Computed values

With r2SCAN, we obtain for the palladium tin antimonide Pd$_{7}$SnSb$_{2}$ (space group I4/mmm, no. 139) a mean interband ε″ (800–2500 nm) of 55. With r2SCAN, we obtain for HfZr2P (space group Cmcm) a mean interband ε″ (800–2500 nm) of 27. Calculations on the barium magnesium zinc silicide Ba$_{2}$MgZn$_{3}$Si$_{4}$ (space group P$\bar{4}$m2, no. 115) with r2SCAN yield a mean interband ε″ (800–2500 nm) of 14. With r2SCAN, we obtain for Sr2AgIn3Sn4 (space group P-4m2) a mean interband ε″ (800–2500 nm) of 20. Calculations on the aluminum silicide Al$_{8}$Si (space group I4/mmm, no. 139) with r2SCAN yield a mean interband ε″ (800–2500 nm) of 64. Calculations on BaLaAg2Sb2 (space group P-3m1) with r2SCAN+rVV10 yield a mean interband ε″ (800–2500 nm) of 5.3. Calculations on MnGa$_{2}$ intermetallic (space group P4/mmm, no. 123) with r2SCAN yield a mean interband ε″ (800–2500 nm) of 13. With r2SCAN, we obtain for the scandium zirconium sulfide Sc$_{6}$ZrS$_{8}$ (space group Fm$\bar{3}$m, no. 225) a mean interband ε″ (800–2500 nm) of 11. Calculations on the calcium zinc phosphide Ca$_{2}$ZnP (space group Amm2, no. 38) with r2SCAN yield a mean interband ε″ (800–2500 nm) of 3.0. Calculations on the zirconium gold aluminum nitride Zr$_{4}$AuAlN$_{2}$ (space group P$\bar{6}$m2, no. 187) with r2SCAN yield a mean interband ε″ (800–2500 nm) of 34. Calculations on Zr$_{2}$SiAsTe$_{2}$ (space group P$\bar{4}$m2, no. 115) with r2SCAN+rVV10 yield a mean interband ε″ (800–2500 nm) of 6.2. With r2SCAN, we obtain for YAcCo4B4 (space group No. 123) a mean interband ε″ (800–2500 nm) of 32.